DFT results

r²SCAN predicts that Be incorporated on the Zr sublattice (BeZr) in ZrB2 (zirconium diboride) in #191 has a Bader charge of Be of 1.66 e, a magnetic moment of Be of 0 μB, a relaxation volume of -4.1 Å³ and a shortest Be-B distance of 2.07 Å.